{"formula": "SiC", "sg": "No. 186", "case": "Cu_i at the (0001) single Shockley SF (3,1), 4H polytype, Zhdanov numbers counted towards the Si face, charge +1, relative to its lowest site in the bulk on the polar fault's lower-energy side", "xc": "PBEsol on rescaled r²SCAN geometries (VASP)", "remark": "not checked against measurements; uncertain by about 0.005 eV from the potential step across the fault", "site energy at 2.2 Å from the fault center toward the anion face, next to 4 C [eV]": 0.010}
{"formula": "GaAs", "sg": "No. 216", "case": "Mg_Ga at the (111) extrinsic stacking fault, charge -1, relative to its site in the bulk on the polar fault's lower-energy side", "xc": "r²SCAN (VASP)", "remark": "not checked against measurements; uncertain by about 0.005 eV from the potential step across the fault", "segregation energy E_seg (negative if favorable) in locally cubic stacking, 1.2 Å from the fault center on the anion-face side [eV]": -0.014, "site energy at 2.0 Å from the fault center toward the cation face (hexagonal stacking) [eV]": -0.020, "segregation energy E_seg (negative if favourable) in locally hexagonal stacking, 4.5 Å from the fault centre on the anion-face side [eV]": -0.024, "relative energy of the site with local cubic stacking 5.3 Å from the fault midplane on the cation-face side [eV]": -0.013, "relative energy of the site with local cubic stacking 8.6 Å from the fault midplane on the cation-face side [eV]": 0.004}
{"formula": "Si", "sg": "No. 227", "case": "H interstitial at an extrinsic (111) SF, charge +1, relative to its lowest site in the bulk", "xc": "HSE06 on r²SCAN geometries (VASP)", "remark": "not checked against measurements", "site energy at 1.6 Å from the fault center with 2 Si neighbors [eV]": 0.010, "site energy at 3.1 Å from the fault center with 2 Si neighbors [eV]": -0.049}
{"formula": "BAs", "sg": "No. 216", "case": "Ge_As at the (111) CTB, a rotation twin, charge -1, relative to its site in the bulk on the polar fault's lower-energy side", "xc": "PBEsol on rescaled r²SCAN geometries (VASP)", "remark": "not checked against measurements; uncertain by about 0.005 eV from the potential step across the fault", "site energy at 1.1 Å from the fault center toward the cation face (hexagonal stacking) [eV]": -0.017, "segregation energy E_seg (negative if favorable) in locally cubic stacking, 1.7 Å from the fault center on the anion-face side [eV]": 0.023}
{"formula": "Al", "sg": "Fm-3m", "case": "Re on Al's site at the coherent twin boundary on (111), relative to its site in the bulk", "xc": "PBEsol on rescaled r²SCAN geometries (VASP)", "remark": "not checked against measurements; the reference site may not be converged", "E_site at d = 0.0 Å from the fault center (hexagonal layer) [eV]": -0.024, "relative energy of the site with local cubic stacking at a distance of 2.3 Å from the middle of the fault [eV]": 0.253}
{"formula": "GaP", "sg": "No. 216", "case": "As_P at the (110) APB, after sliding sideways from the ideal structure, charge 0, relative to its site in the bulk", "xc": "PBEsol on rescaled r²SCAN geometries (VASP)", "remark": "not checked against measurements; the reference site may not be converged", "E_seg (1.0 Å from the fault midplane, coordinated by 1 P + 3 Ga) [eV]": 0.026, "site energy at 2.9 Å from the fault center with 4 Ga neighbors [eV]": 0.032, "site energy at 4.8 Å from the fault center with 4 Ga neighbors [eV]": -0.008}
{"formula": "Ge", "sg": "No. 227", "case": "In_Ge at the (111) CTB, charge 0, with its carrier, as in a heavily doped crystal, relative to its site in the bulk", "xc": "HSE06 on r²SCAN geometries (VASP)", "remark": "not checked against measurements; the cell has little or no gap", "E_site at d = 1.2 Å from the fault center (hexagonal layer) [eV]": -0.045, "relative energy of the site with local cubic stacking at a distance of 2.1 Å from the middle of the fault [eV]": -0.024}
{"formula": "Mo", "sg": "No. 229", "case": "Mn impurity on the (110) surface, unreconstructed, with the step along [1-11], on the vicinal (5 4 -1) surface with terraces 11.5 Å wide, one Mn per 8.1 Å of step, relative to Mn in place of a top-layer Mo atom in the terrace's middle", "xc": "RPBE on rescaled PBEsol geometries", "remark": "not checked against measurements; a single point with large forces left, so relaxing it would change the energy", "relative energy of the solute on a step-edge Mo lattice site [eV]": -0.16, "E_site (solute replacing top-layer Mo at the step foot) [eV]": 0.37, "site energy of the solute adsorbed at the step, with a bulk reservoir for the extra molybdenum atom [eV]": -0.04, "energy of the terrace adatom site, with the extra Mo atom at its bulk chemical potential [eV]": 0.59}
{"formula": "InSb", "sg": "F-43m", "case": "Be on In's site at the intrinsic stacking fault on (111), charge -1, relative to its site in the bulk on the polar fault's lower-energy side", "xc": "HSE06 on r²SCAN geometries (VASP)", "remark": "not checked against measurements; uncertain by about 0.005 eV from the potential step across the fault", "site energy at 0.5 Å from the fault center toward the cation face (hexagonal stacking) [eV]": 0.051, "segregation energy E_seg (negative if favourable) in locally hexagonal stacking, 3.3 Å from the fault centre on the anion-face side [eV]": 0.038, "relative energy of the site with local cubic stacking 4.3 Å from the fault midplane on the cation-face side [eV]": 0.017}
{"formula": "InP", "sg": "No. 216", "case": "H interstitial at the (111) ISF, charge +1, relative to its lowest site in the bulk on the polar fault's lower-energy side", "xc": "HSE06 on r²SCAN geometries (VASP)", "remark": "not checked against measurements; uncertain by about 0.005 eV from the potential step across the fault", "E_site (1.9 Å from the fault midplane toward the cation face, neighbors: 1 P) [eV]": -0.047}